## iridium vacancy on the Ir/Si-terminated (010) face of IrSi in the MnP structure, without surface reconstruction
RPBE + transition-state theory with r²SCAN vibrations results
remark: the same calculation in r2SCAN missed its lab check on pure metals' adatoms; the perfect crystal would probably distort at 0 K; a lower path may exist; this ideal face wouldn't be stable in equilibrium; the crystal distorts easily, so it may depend on the cell; may not be converged with the cell's size
decimal logarithm of the thickness-weighted surface mass diffusivity δD in cm³/s at 100 °C, [100] direction, in the stoichiometric crystal: -33.0
decimal logarithm of the thickness-weighted surface mass diffusivity δD in cm³/s at 300 °C, [100] direction, in the stoichiometric crystal: -25.1
decimal logarithm of the thickness-weighted surface mass diffusivity δD in cm³/s at 400 °C, [100] direction, in the stoichiometric crystal: -22.9

## Ni vacancy on Ni/Si-terminated fluorite NiSi2(331), lowest-energy termination, no surface reconstruction
PBEsol + transition-state theory with r²SCAN vibrations results
remark: the same calculation in r2SCAN missed its lab check on pure metals' adatoms; its lowest form is Si vacancy plus Si on Ni's site; which defect holds an off-stoichiometry is unsure; a lower path may exist; this ideal face wouldn't be stable in equilibrium
decimal logarithm of the thickness-weighted surface mass diffusivity δD in cm³/s at 100 °C, [1̄10] direction, in the stoichiometric crystal: -31.5
decimal logarithm of the thickness-weighted surface mass diffusivity δD in cm³/s at 300 °C, [1̄10] direction, in the stoichiometric crystal: -23.8
decimal logarithm of the thickness-weighted surface mass diffusivity δD in cm³/s at 400 °C, [1̄10] direction, in the stoichiometric crystal: -21.6